First-principles data

With PBE0-D3(BJ) on r2SCAN+rVV10 geometries, we obtain for one CO molecule in amorphous SiN:H containing 20 at.% hydrogen (modeled as Si₄₄N₆₂H₂₆) (at one cell's lowest site, centred 2.91 Å from the nearest atom of the undisturbed glass, closest contact C to H 2.39 Å) (remark: not checked against measurements; the glass is a bond-switching model; for the intact gas, which may also react with the glass) an E(host + dissolved gas) − E(host) − E(free gas) of -0.45 eV. With rev-vdW-DF2 on r2SCAN+rVV10 geometries, we obtain for one H2O molecule in Ta₃N₅ in non-crystalline form (at one cell's lowest site, centred 2.05 Å from the nearest atom of the undisturbed glass, closest contact H to N 1.62 Å) (remark: not checked against measurements; a learned potential made the glass; bonds of the glass change; for the intact gas, which may also react with the glass) an E(host + dissolved gas) − E(host) − E(free gas) of -0.52 eV. Calculations on an extra Al atom in amorphous Ta50Si20N30 (relaxed from the largest voids, mean over sites) with DFT-r2SCAN (remark: not checked against measurements; a learned potential made the glass) yield a heat of solution relative to bulk Al of 0.56 eV. With RPBE on r2SCAN geometries, we obtain for Pt on N's site in Ti2N [P42/mnm] (rich limits set by the pure elements or spontaneous vacancies, ignoring other compounds) (remark: not checked against measurements) a dissolution energy of Pt from bulk Pt (Ti-rich) of 2.29 eV and a dissolution energy of Pt from bulk Pt (N-rich) of 5.84 eV.